Compound & System & Method & Remark & ΔE_elec(singlet − triplet) [eV] \\
\hline
gaseous RhMeF⁺ & triplet, cation of: fluoro(methyl)rhodium & B2GP-PLYP-D3(BJ)//ωB97X-D3(BJ) & the singlet is spin-contaminated, so the true gap may differ much & 0.12 \\
gaseous MoMeF4⁻ & triplet, anion of: tetrafluoro(methyl)molybdenum & PBE0-D3(BJ)//ωB97X-D3(BJ) & the singlet is spin-contaminated, so the true gap is probably about twice this & 0.41 \\
gaseous MoMe5⁻ & triplet, anion of: pentamethylmolybdenum & PBE0-D3(BJ)//ωB97X-D3(BJ) & the singlet is spin-contaminated, so the true gap is probably about twice this & 0.43 \\
gaseous RuH(CO)⁺ & triplet, cation of: carbonylhydridoruthenium & r2SCAN-D4//ωB97X-D3(BJ) & the singlet is spin-contaminated, so the true gap is probably about twice this & 0.25 \\
gaseous S(OH)⁺ & triplet, cation of: hydroxosulfur & r2SCAN-D4//ωB97X-D3(BJ) & the singlet is spin-contaminated, so the true gap is probably about twice this & 0.30 \\
gaseous TaOBr & name: bromooxotantalum & PBE0-D3(BJ)//ωB97X-D3(BJ) & the singlet is spin-contaminated, so the true gap may differ much; a ground state's spin is unsure & 0.06 \\
gaseous IrMeCl2 & name: dichloro(methyl)iridium & r2SCAN-D4//ωB97X-D3(BJ) & the singlet is spin-contaminated, so the true gap is probably about twice this & 0.28 \\
gaseous NiCl2(PH3) & name: dichloro(phosphine)nickel & ωB97M-V//ωB97X-D3(BJ) & the singlet is spin-contaminated, so the true gap may differ much & 0.34 \\
gaseous Ni(EtCp)F & name: (ethylcyclopentadienyl)fluoronickel & PBE0-D3(BJ)//ωB97X-D3(BJ) & the singlet is spin-contaminated, so the true gap is probably about twice this & 0.49 \\
gaseous TiCl2(OEt)⁻ & triplet, anion of: dichloro(ethoxo)titanium & r2SCAN-D4//ωB97X-D3(BJ) & the singlet is spin-contaminated, so the true gap may differ much & 0.16 \\
gaseous PtOBr⁺ & triplet, cation of: bromooxoplatinum & B2GP-PLYP-D3(BJ)//ωB97X-D3(BJ) & the singlet is spin-contaminated, so the true gap may differ much & 0.81 \\
gaseous MoF3Cl & name: chlorotrifluoromolybdenum & ωB97M-V//ωB97X-D3(BJ) & the singlet is spin-contaminated, so the true gap is probably about twice this & 0.35 \\
gaseous SiH⁻ & triplet, anion of: silylidyne radical & B2GP-PLYP-D3(BJ)//ωB97X-D3(BJ) & the singlet is spin-contaminated, so the true gap is probably about twice this & 0.22 \\
gaseous SnMe⁻ & triplet, anion of: methyltin & B2GP-PLYP-D3(BJ)//ωB97X-D3(BJ) & the singlet is spin-contaminated, so the true gap is probably about twice this & 0.22 \\
gaseous RuHF2⁺ & triplet, cation of: difluorohydridoruthenium & ωB97M-V//ωB97X-D3(BJ) & the singlet is spin-contaminated, so the true gap is probably about twice this & 0.32 \\
gaseous MoF2(NH2)⁻ & triplet, anion of: amidodifluoromolybdenum & PBE0-D3(BJ)//ωB97X-D3(BJ) & the singlet is spin-contaminated, so the true gap is probably about twice this; a ground state's spin is unsure & 0.33 \\
gaseous MoOClI & name: chloroiodooxomolybdenum & ωB97M-V//ωB97X-D3(BJ) & the singlet is spin-contaminated, so the true gap is probably about twice this & 0.28 \\
gaseous MoCl(CO)2⁻ & triplet, anion of: dicarbonylchloromolybdenum & PBE0-D3(BJ)//ωB97X-D3(BJ) & the singlet is spin-contaminated, so the true gap may differ much & 0.20 \\
gaseous TaMe & name: methyltantalum & r2SCAN-D4//ωB97X-D3(BJ) & the singlet is spin-contaminated, so the true gap is probably about twice this & 0.03 \\
gaseous Se(OMe)⁺ & triplet, cation of: methoxoselenium & r2SCAN-D4//ωB97X-D3(BJ) & the singlet is spin-contaminated, so the true gap is probably about twice this & 0.27 \\
gaseous W(PF3)2 & name: bis(trifluorophosphine)tungsten & B2GP-PLYP-D3(BJ)//ωB97X-D3(BJ) & the singlet is spin-contaminated, so the true gap may differ much & 0.17 \\
gaseous ZrCp(NMe2) & name: (cyclopentadienyl)(dimethylamido)zirconium & B2GP-PLYP-D3(BJ)//ωB97X-D3(BJ) & the singlet is spin-contaminated, so the true gap is probably about twice this & 0.12 \\
gaseous NbBr3 & name: niobium tribromide & r2SCAN-D4//ωB97X-D3(BJ) & the singlet is spin-contaminated, so the true gap is probably about twice this & 0.20 \\
gaseous FeCp(SiH3)(CO) & name: carbonyl(cyclopentadienyl)(silyl)iron & PBE0-D3(BJ)//ωB97X-D3(BJ) & the singlet is spin-contaminated, so the true gap may differ much & 0.41 \\
gaseous Nb(NtBu)Cl & name: (tert-butylimido)chloroniobium & B2GP-PLYP-D3(BJ)//ωB97X-D3(BJ) & the singlet is spin-contaminated, so the true gap is probably about twice this & 0.21 \\
gaseous Ni(MeCp)F & name: fluoro(methylcyclopentadienyl)nickel & PBE0-D3(BJ)//ωB97X-D3(BJ) & the singlet is spin-contaminated, so the true gap is probably about twice this & 0.48 \\
gaseous NiF⁺ & triplet, cation of: nickel monofluoride & r2SCAN-D4//ωB97X-D3(BJ) & the singlet is spin-contaminated, so the true gap is probably about twice this & 0.55 \\
gaseous Ta(OH) & name: hydroxotantalum & PBE0-D3(BJ)//ωB97X-D3(BJ) & the singlet is spin-contaminated, so the true gap is probably about twice this & 0.29 \\
gaseous FeH(CO)3⁺ & triplet, cation of: tricarbonylhydridoiron & PBE0-D3(BJ)//ωB97X-D3(BJ) & the singlet is spin-contaminated, so the true gap is probably about twice this & 0.48 \\
gaseous Rh(NMe2) & name: (dimethylamido)rhodium & B2GP-PLYP-D3(BJ)//ωB97X-D3(BJ) & the singlet is spin-contaminated, so the true gap is probably about twice this & 0.16 \\
gaseous Ir(chd)⁻ & triplet, anion of: (1,3-cyclohexadiene)iridium & ωB97M-V//ωB97X-D3(BJ) & - & 0.22 \\
gaseous BiPh & name: phenylbismuth & ωB97M-V//ωB97X-D3(BJ) & the singlet is spin-contaminated, so the true gap is probably about twice this & 0.24 \\